DFT results

When Ni8Zn36Ga5 (No. 215) is calculated with r²SCAN, the ⟨q_Bader⟩(Ni) is -0.46 e, the ⟨q_Bader⟩(Zn) is 0.09 e and the ⟨q_Bader⟩(Ga) is 0.11 e. We ran r2SCAN shifted to the HSE06 gap on Rb2CuCdF6 (No. 123) and found that its refractive index extrapolated to infinite wavelength is 1.50, its electronic dielectric constant is 2.25, its 589 nm refractive index is 1.51, its birefringence Δn at long wavelengths is 0.038, its optical birefringence at 589 nm is 0.042 and its νd is 74. When LaPt2Ga2 (P4/nmm) is calculated with r²SCAN, the ε2^inter(0.5 eV) is 76, the ε2^inter(0.75 eV) is 50, the ε2^inter(1 eV) is 42, the ε2^inter(1.25 eV) is 23, the ε2^inter(1.5 eV) is 15 and the ε2^inter(2 eV) is 12. We ran r2SCAN+rVV10 on K2NbCl4F2 (No. 12) and found that its atomic volume is 23.3 Å^3/atom. We ran r2SCAN+rVV10 on C10H14MnN4O8 (P-1) and found that its Mn 3d PDOS per atom integrated over occupied states is 5.2, its occupied Mn 3d band center relative to the valence band maximum is -1.94 eV, its C 2p PDOS per atom integrated over occupied states is 2.3, its occupied C 2p band center relative to the valence band maximum is -6.78 eV, its O 2p PDOS per atom integrated over occupied states is 4.9 and its occupied O 2p band center relative to the valence band maximum is -5.29 eV. When ScUO4 (No. 14) is calculated with r2SCAN+U, the electron effective mass is 2.80 m₀. When Ti2Zn3 (P4/m) is calculated with r²SCAN (remark: metallic, and in good metals electrons carry most of the heat), the Pugh's ratio B/G is 2.23, the longitudinal acoustic velocity is 5.22 km s⁻¹, the transverse wave speed cT is 2.76 km s⁻¹, the Debye-averaged speed of sound is 3.09 km s⁻¹, the Debye temperature θD is 372 K and the κL,min is 0.98 W m-1 K-1. When TaVCo2 (No. 123) is calculated with r²SCAN, the color coordinate L* is 77, the a* is 0.00, the b* value is -3 and the C* (CIELAB color) is 3.